Calculated properties

isolated system of one neutral carbon atom and one neutral tantalum atom, unrestricted formalism, lowest electronic state obtained by scalar-relativistic r2SCAN -> net number of unpaired spins at a separation of 0.5 Å 1, net number of unpaired spins at a separation of 0.6 Å 3, net number of unpaired spins at a separation of 0.7 Å 3, net number of unpaired spins at a separation of 0.8 Å 3, net number of unpaired spins at a separation of 0.9 Å 3, net number of unpaired spins at a separation of 1 Å 3
thermally driven ALD of Ir on Ir(111) with iridium 2,4-pentanedionate, Ir(C5H7O2)3, followed by O3, doses: 10 Pa for 2 s then 100 Pa for 10 s, with 5 s purges, acac: acetylacetonate by a mean-field microkinetic model on optB88-vdW//rev-vdW-DF2 (worse than guessing on published processes) (remark: this model missed its lab check; the model has no sink for the precursor's carbon, so any that stays limits growth; saturation is unsure, as dense layers rebuild the surface; no growth of Ir, with solid IrO2 favoured; that may be false, as this functional puts deposition too far uphill) -> net growth per cycle of iridium at a deposition temperature of 100 °C 0.00 atoms/nm²
(0001) surface of β-Si3N4 bearing 6.0 NH2 and 6.0 NH per square nanometer, band of the antisymmetric N-H stretch of NH2 bonded to Hf and Si (mixed with the N-H stretch of weakly hydrogen-bonded NH bonded to two Si; one mode per cell) at the reacting site after the step N-H* + Hf(NEtMe)4 → N-Hf(NEtMe)3* + HNEtMe, A_cell = 1.5 nm² by r2SCAN+rVV10 (remark: the product may have lower forms) -> mean internuclear distance r of the bonds taking part in the stretch 1.016 Å, bond-parallel Cartesian force constant k∥ between the two bonded atoms 40.0 eV/Å², participation of the named motion in the band 67 %
amorphous SiO2 with 4.1 OH per nm², reaction O-H* + Ru(EtCp)(dmpd) → O-Ru(EtCp)* + Hdmpd (Ru(EtCp)(dmpd) = (2,4-dimethylpentadienyl)(ethylcyclopentadienyl)ruthenium) at a full inhibitor layer of trimethoxy(propyl)silane (bound by Si(nPr)(OMe)3 + H* → SiC5H13O2* + CH4O; 2.8 per nm²), 1.45 nm² cell, gas at 10 Pa by transition-state theory on ωB97M-V//r2SCAN+rVV10 (remark: not checked against measurements; from a constrained structure, not a true saddle; one patch of a glass that a learned potential made; the final products' energy is unknown; the slab has a lower form; with estimated vibrations) -> log10(r_net / s⁻¹) per site at 150 °C, competing reactions neglected -38.7, log10(r_net / s⁻¹) per site at 250 °C, competing reactions neglected -31.7, log10(r_net / s⁻¹) per site at 350 °C, competing reactions neglected -26.8
a-InGaZnO4 with a surface OH coverage of 6.9 per nm², inhibitor layer of butanethiol (bound by BuSH + OH* → C4H9S* + H2O), slab cell with a surface area of 1.16 nm² by HSE06-D3(BJ)//r2SCAN+rVV10 (remark: r2SCAN+rVV10 missed its lab check on layers' densities and losses; one patch of a glass that a learned potential made; the slab has a lower form) -> differential adsorption reaction energy per molecule, 5.2 → 6 molecules/nm² (negative = exothermic) 0.29 eV
the reactant complex of the gas-phase silylation GaF3 + Si2H6 → Ga(SiH3)F2 + SiH3F, singlet by PW6B95-D3(BJ)//ωB97X-D3(BJ) (remark: not checked against measurements) -> enthalpy change from the free reactants at 298 K -40.4 kJ mol⁻¹
GaMe3 adsorbed on hydroxylated monoclinic HfO2(001), with 7.6 bridging OH per nm², non-dissociative adsorption, θ = 0.95 nm⁻² by r2SCAN+rVV10 (remark: not checked against measurements) -> adsorption energy, defined as E(adsorbate/surface) − E(surface) − E(free adsorbate) -1.18 eV
h-BN-like AlN constrained to flat layers with 33.3% cation-site Sc forming continuous columns along [0001], Al32Sc16N48 supercell, cell shape and volume relaxed to zero stress by DFT-r2SCAN (remark: the same calculation in HSE06 missed its lab check) -> calculated VBM–CBM gap (counting any defect levels) 1.75 eV